α-quartz SiO2(10-10) with 7.6 vicinal silanols per nm², surface O atom (bonded to 2 Si; 2.6 Å below the surface's top heavy atom; one of 10 alike) by r2SCAN ΔSCF on r2SCAN+rVV10 geometries (remark: its lab check passed, but had no case like this) -> O 1s core ionization energy (vacuum-level reference, calibrated using one measured peak) 538.11 eV, XPS chemical shift of O 1s from the substrate component -0.01 eV, initial-state contribution to the substrate-referenced oxygen 1s binding-energy shift -0.06 eV, relaxation contribution to the O 1s chemical shift with respect to the substrate peak 0.05 eV
amorphous In-Zn-O with In:Zn = 1:3, Zn atom (bonded to 4 O at 1.94 to 2.05 Å), melt-quench model no. 4, without defects by LAK on r2SCAN geometries (remark: such values missed their lab check; a learned potential made the glass) -> zinc-67 quadrupolar coupling C_Q 22.2 MHz